First-principles data

Task: estimate the r2SCAN meta-GGA result for BaPtV2O8 in P-3.
Answer: average on-site IFC (Ba) 63 N/m, average on-site IFC (Pt) 696 N/m, average on-site IFC (V) 769 N/m and average on-site IFC (O) 263 N/m

Task: estimate the r2SCAN+rVV10 result for LuOI in No. 129 (evaluated at temperature T = 600 K).
Answer: lattice thermal conductivity along the a axis 3.4 W m-1 K-1 and lattice thermal conductivity along the b axis 3.4 W m-1 K-1

Task: estimate the r2SCAN meta-GGA result for RaAc₂PtO₅ in No. 127 (evaluated at temperature T = 300 K).
Answer: median mean free path (MFP) of heat-conducting phonons 6.4 nm, median velocity of the phonons responsible for heat conduction 2.0 km s⁻¹ and median lifetime of the phonons responsible for heat conduction 5.2 ps

Q: What does r2SCAN meta-GGA give for fluorite-type NiSi₂ (evaluated at temperature T = 300 K) (remark: metallic, and in good metals electrons carry most of the heat; the lattice part leaves out scattering by electrons, so may be too high)?
A: The electronic part of the thermal conductivity at 300 K derived from the electrical resistivity via the W–F law is 63 W m-1 K-1, the κ_ph is 35 W m-1 K-1, the monoisotopic lattice thermal conductivity is 37 W m-1 K-1, the lattice thermal conductivity at a grain size of 100 nm is 25 W m-1 K-1, the lattice contribution to the thermal diffusivity is 13 mm²/s, the isochoric heat capacity per unit volume is 2.71 MJ/(m³ K) and the heat-capacity-weighted phonon–phonon linewidth in per cent of frequency is 0.53.

Q: What does HSE06 hybrid DFT give for holes in B1 TbSb?
A: The Seebeck coefficient at 900 K and a carrier concentration of 1e+18 cm⁻³ is -12 uV/K, the Seebeck coefficient at 900 K and a carrier concentration of 1e+19 cm⁻³ is -11 uV/K, the Seebeck coefficient at 900 K and a carrier concentration of 1e+20 cm⁻³ is -10 uV/K and the Seebeck coefficient at 900 K and a carrier concentration of 1e+21 cm⁻³ is 12 uV/K.

Q: What does r2SCAN+rVV10 give for Mg₃BiSb in No. 11?
A: The Sb rms displacement from equilibrium along a, ⟨u_a²⟩^(1/2), at 298 K is 0.117 Å, the RMS atomic displacement (Sb, b axis, 298 K) is 0.107 Å and the Sb c-axis RMS displacement at 298 K is 0.123 Å.

Q: What does r2SCAN+rVV10 give for Ba₂Mg₂P₃ in No. 12 (evaluated at temperature T = 600 K)?
A: The cubic anharmonic force as a percentage of the harmonic force at classical thermal displacements is 27, the percent of heat-carrying phonon scattering due to four-phonon processes is 12 and the coherences' conductivity κ_C as a percentage of total lattice thermal conductivity is 13.

Q: What does r2SCAN meta-GGA give for Ba₃GaO₄F in No. 140?
A: The max. polar LO freq. is 645 cm^-1.